Simulation summary

| Formula | Case | Method | Remark | Result |
|---|---|---|---|---|
| a 4-atom Ru cluster on monolayer WS2 | lowest heaped or upright form | r2SCAN+rVV10 | - | shortest Ru-Ru distance in the cluster 2.45 Å; d_min(S_surf) 2.18 Å; net Bader charge of the cluster 0.75 e; Hirshfeld net spin population N↑ − N↓ of the cluster 1.6 Bohr magnetons; E_adh, frozen free-cluster reference (positive = bound) 4.76 eV |
| clean Ru(0001) | reaction Ru(tmm)(CO)3 → Ru(tmm)(CO)2* + CO* (Ru(tmm)(CO)3 = tricarbonyl(trimethylenemethane)ruthenium) at a full inhibitor layer of C6H6 (bound by C6H6 → C6H6*; 2.5 per nm²), lateral cell area 1.57 nm², under 10 Pa of gas | transition-state theory on optB88-vdW//r2SCAN+rVV10 | not checked against measurements; from a constrained structure, not a true saddle; includes a rearrangement of the surface; the inhibitors move aside, over an unknown barrier; the top may be a constrained point on the way into the layer; with estimated vibrations | base-10 logarithm of the unimolecular rate constant from the adsorbed state in s⁻¹ at 250 °C 1.0 |
| gas-phase reaction AgCl(NCMe) → AgCl + MeCN | NCMe: acetonitrile | ωB97M(2)//PBE0-D3(BJ) | not checked against measurements | ΔH_diss(298 K) of the bond 119.0 kJ mol⁻¹ |
| Hf₀.₅Zr₀.₅O₂, tetragonal, S.G. P42/nmc, 6.25% of cation sites occupied by Si | stress-free, Hf₁₅Zr₁₅Si₂O₆₄ SQS supercell, one configuration | r2SCAN+rVV10 | the tetragonal cell is distorted, and is tetragonal only on average | mass per unit volume 8.023 g/cm³ |
| N₂H₄ adsorbed on α-cristobalite SiO₂(101) with 2.4 –OSi(CH3)3 and 2.4 –OH per nm² | adsorbed without dissociation, 0.61/nm² | rev-vdW-DF2//r2SCAN+rVV10 | not checked against measurements; one of several forms of this termination | adsorption energy (negative if bound) -0.83 eV |
| amorphous InGaZnO4 (cooled at 270 K/ps) | H atom (of a hydroxyl; nearest O at 1.006 and 1.55 Å; its O has Zn at 1.99 Å (which has 4 O), In at 2.17 Å (6 O), In at 2.45 Å (6 O)) at interstitial H (charge -1; as a hydroxyl; nearest metals Ga at 2.5 Å, Zn at 2.6 Å, Zn at 2.7 Å, In at 2.7 Å and Zn at 2.8 Å) | r²SCAN | such values missed their lab check, which had only other elements; a learned potential made the glass; it may ionize in a larger cell; metals trap two of the electrons, and in HSE06 such forms are almost never as stable as charge +1; includes a lasting rearrangement of the glass | C_Q (e²qQ/h) of ²H 0.177 MHz; quadrupolar asymmetry 0.03 |
| polar orthorhombic HfO₂ (space group 29) with cation-site B at 6.25% and compensating O vacancies on 1.56% of the O sublattice | stress-free, Hf₃₀B₂O₆₃ SQS supercell, one configuration | GGA-PBEsol | not checked against measurements | orientationally averaged ε_∞ 4.96 |
| the gas-phase dissociative electron attachment e⁻ + CrO2I2 → CrOI2⁻ + O | - | B2GP-PLYP-D3(BJ)//ωB97X-D3(BJ) | not checked against measurements; the double hybrid and the other functionals disagree | thermochemical threshold at 0 K 3.34 eV |